Calculated properties

HSE06 hybrid DFT run on trigonal BaMgAu2In2 (space group P-3m1, No. 164) finished: energy of formation = -0.6 eV per atom
SOGGA11 run on monoclinic Ag2Sn (space group C2/c, No. 15) finished: energy of formation = -0.1 eV per atom
HSE06 hybrid DFT run on Nb5Cr (space group Cmmm) finished: energy of formation = 0.2 eV per atom
r2SCAN meta-GGA run on tetragonal InAsO4 (space group I41/amd, No. 141) finished: energy of formation = -1.6 eV per atom [experimental value: InAsO4 (phase not stated): formation enthalpy = -233.8 kcal/mol, or -1.69 eV/atom (298 K)]
SG4 run on Ti6CuTe2 (space group P-62m) finished: energy of formation = -0.4 eV per atom
DFT (PBEsol) run on tetragonal TiMo2Cr (space group P4/mmm, No. 123) finished: energy of formation = 0.0 eV per atom
WC run on hexagonal Ti4AlC2S (space group P-6m2, No. 187) finished: energy of formation = -1.1 eV per atom
SCAN+rVV10 run on trigonal Sn5C4Si3 (space group P3m1, No. 156) finished: energy of formation = 0.5 eV per atom
r2SCAN meta-GGA run on cubic RhNiP (space group F-43m, No. 216) finished: energy of formation = -0.7 eV per atom
r2SCAN+D3(BJ)-ATM run on tetragonal NaBiTi2O6 (space group P4mm, No. 99) finished: energy of formation = -2.7 eV per atom
r2SCAN meta-GGA run on La3P2Se (space group Immm) finished: energy of formation = -2.0 eV per atom
HSE06 hybrid DFT run on Mn3NiAs (space group P-4m2) finished: energy of formation = 0.2 eV per atom
RPA@r2SCAN run on hexagonal TeAsBr (space group P63mc, No. 186) finished: energy of formation = -0.3 eV per atom
r2SCAN meta-GGA run on hexagonal Hf4GaC2Se (space group P-6m2, No. 187) finished: energy of formation = -1.1 eV per atom
DFT (PBEsol) run on orthorhombic Zr2Ta2C3Si (space group Imm2, No. 44) finished: energy of formation = -0.4 eV per atom
PET-OMAD-S+D3(BJ) (machine-learned potential) run on orthorhombic Bi2Te3 (space group Pnma, No. 62) finished: energy of formation = -0.2 eV per atom [experimental value: Bi2Te3 (hexagonal, R-3m): formation enthalpy = -78.7 kJ/mol (298 K)]
RPA@PBEsol run on D022 WNi3 (remark: doubtful: it includes the strain energy of another functional's geometry) finished: energy of formation = 0.0 eV per atom
WC run on cubic Al4P3N (space group P-43m, No. 215) finished: energy of formation = -0.7 eV per atom
r2SCAN+D3(BJ)-ATM run on Ag2ZnSiTe4 (space group I-42m) finished: energy of formation = -0.2 eV per atom
HSE06 hybrid DFT run on CaHfIr (space group P4/nmm) (remark: doubtful: it includes the strain energy of another functional's geometry) finished: energy of formation = -0.7 eV per atom
r2SCAN meta-GGA run on hexagonal KAlSi (space group P63/mmc, No. 194) finished: energy of formation = -0.1 eV per atom
r2SCAN meta-GGA run on orthorhombic Sc2WN4 (space group Fddd, No. 70) finished: energy of formation = -1.3 eV per atom
TM run on YScIn2N4 (space group P2/m) finished: energy of formation = -0.9 eV per atom
r2SCAN meta-GGA run on tetragonal MgMoCu2 (space group P4/mmm, No. 123) finished: energy of formation = 0.2 eV per atom